DFT results

crystal	space group	system	method	remark	result
Ti2SiGe	P-6m2	-2.4% biaxial strain in the (0001) plane	DFT (r2SCAN)	doubtful	density of states within about 0.2 eV of the Fermi level 0.368 states/eV per atom
Ca2FeMoSb4	P-4m2, #115	at 6 GPa	revPBE	-	density of states within about 0.2 eV of the Fermi level 0.502 states/eV per atom; spin polarisation near the Fermi level -9.50 %; largest spin moment on one atom 2.268 μB
TiPd	Pm-3m	on the lattice of HfPd	DFT-PBEsol	-	density of states within about 0.2 eV of the Fermi level 1.715 states/eV per atom; mean Fermi velocity 3.122 10⁵ m/s; spin polarisation near the Fermi level 21.44 %; elastic constant C11 77.77 GPa; elastic constant C12 87.18 GPa; elastic constant C44 27.05 GPa
Ru5Pt3	P-6m2, #187	+1.6% biaxial strain in the (0001) plane	optB88-vdW	-	density of states within about 0.2 eV of the Fermi level 1.170 states/eV per atom
CoAg2Cu	R3m, #160	-	DFT (LDA)	-	density of states within about 0.2 eV of the Fermi level 0.789 states/eV per atom; mean Fermi velocity 3.924 10⁵ m/s; spin polarisation near the Fermi level -60.74 %; largest spin moment on one atom 1.543 μB
FeCoNi	I4mm, #107	-2% biaxial strain in the (100) plane	DFT (LDA)	-	density of states within about 0.2 eV of the Fermi level 1.216 states/eV per atom; mean Fermi velocity 2.544 10⁵ m/s; spin polarisation near the Fermi level -57.74 %; largest spin moment on one atom 2.392 μB
TiTaNbC3	I4mm, #107	+1.6% biaxial strain in the (001) plane	DFT-PBEsol	-	density of states within about 0.2 eV of the Fermi level 0.326 states/eV per atom; energy relative to the unstrained cell 12.57 meV/atom; mean in-plane stress, positive in tension 11.32 GPa
Hf2ZrNbN4	P2/m	-1.2% biaxial strain in the (001) plane	DFT-PBE	-	density of states within about 0.2 eV of the Fermi level 0.359 states/eV per atom; energy relative to the unstrained cell 4.876 meV/atom; mean in-plane stress, positive in tension -5.723 GPa
WC-type NbN	P-6m2	+3% uniaxial strain along [1-100], other dimensions held	DFT-PBEsol	-	density of states within about 0.2 eV of the Fermi level 0.121 states/eV per atom; energy relative to the unstrained cell 16.84 meV/atom; uniaxial stress, positive in tension 16.78 GPa
NiAl7	Cmmm, #65	-	WC	doubtful: the k-mesh, or the interpolation on it, may be too coarse	density of states within about 0.2 eV of the Fermi level 0.387 states/eV per atom
PtNiCu3	R3m, #160	+3% biaxial strain in the (0001) plane	DFT (r2SCAN)	-	density of states within about 0.2 eV of the Fermi level 0.618 states/eV per atom; spin polarisation near the Fermi level -46.01 %; largest spin moment on one atom 0.831 μB
Pd2Au3Ag	C2/m, #12	+1% biaxial strain in the (001) plane	vdW-DF2	-	density of states within about 0.2 eV of the Fermi level 0.365 states/eV per atom; energy relative to the unstrained cell 1.290 meV/atom; mean in-plane stress, positive in tension 1.116 GPa
Cs2TaCl6	Fm-3m, #225	-	DFT (r2SCAN)	-	density of states within about 0.2 eV of the Fermi level 0.968 states/eV per atom; shear modulus (Hill average) 6.42 GPa; Young's modulus (Hill average) 16.45 GPa; elastic constant C11 18.66 GPa; elastic constant C12 9.45 GPa; elastic constant C44 8.02 GPa
SiSn	P63/mmc	-	DFT-PBE	-	density of states within about 0.2 eV of the Fermi level 0.524 states/eV per atom; mean Fermi velocity 10.51 10⁵ m/s
copper(II) selenide	-	sheet	PBEsol+SOC	-	density of states within about 0.2 eV of the Fermi level 0.735 states/eV per atom
Fe2RhAl	P4/mmm	-	DFT (LDA)	-	density of states within about 0.2 eV of the Fermi level 1.042 states/eV per atom; mean Fermi velocity 2.246 10⁵ m/s; spin polarisation near the Fermi level 15.70 %; largest spin moment on one atom 1.908 μB
VSnSe4	-	sheet, on the lattice of TaSnSe4	DFT (LDA)	-	density of states within about 0.2 eV of the Fermi level 0.510 states/eV per atom
Mn4Se3Te	-	sheet	DFT-PBEsol	-	density of states within about 0.2 eV of the Fermi level 0.504 states/eV per atom; spin polarisation near the Fermi level 37.66 %; largest spin moment on one atom 1.553 μB
Mn2SeTe	P4mm, #99	-	rev-vdW-DF2	-	density of states within about 0.2 eV of the Fermi level 0.679 states/eV per atom; mean Fermi velocity 2.655 10⁵ m/s; spin polarisation near the Fermi level 44.28 %; largest spin moment on one atom 1.574 μB
orthorhombic chromium monoboride	-	-	DFT-PBEsol	-	density of states within about 0.2 eV of the Fermi level 0.669 states/eV per atom; mean Fermi velocity 3.396 10⁵ m/s
LaPdSb2	P4/nmm, #129	on the lattice of LaAgSb2	DFT-PBEsol	-	density of states within about 0.2 eV of the Fermi level 0.797 states/eV per atom
Ti4CN3	C2/m, #12	+2.4% biaxial strain in the (001) plane	DFT-PBEsol	-	density of states within about 0.2 eV of the Fermi level 0.366 states/eV per atom; energy relative to the unstrained cell 20.34 meV/atom; mean in-plane stress, positive in tension 13.89 GPa
Ru2CoPtAl4	P4/mmm, #123	-	WC	-	density of states within about 0.2 eV of the Fermi level 0.425 states/eV per atom
Nb3Ir	Pm-3n, #223	-	vdW-DF-cx	-	density of states within about 0.2 eV of the Fermi level 0.672 states/eV per atom